Calculated properties

Compound  Symmetry  Method  Result
Rb₂Eu(CO₃)₂  #166  r2SCAN  field gradient Vzz (Rb) 5.31 ×10²¹ V/m²; field gradient's asymmetry (Rb) 0.00; quadrupole coupling size (Rb) 17.1 MHz; highest NQR line (Rb) 8.57 MHz; field gradient Vzz (Eu) 0.48 ×10²¹ V/m²; field gradient's asymmetry (Eu) 0.00
MoMn₈Ru₃  #156  r2SCAN  shear modulus 98.0 GPa; Young's modulus 237 GPa; Poisson ratio 0.21; density 9.00 g/cm³; hydrostatic bulk modulus 134 GPa; universal anisotropy index 0.10
Na₃CdIn₂O₆  #12  r2SCAN  net magnetic moment 0.08 μB/atom
Mg₄IrCu  #97  r2SCAN  calculated band gap with spin-orbit coupling 0.00 eV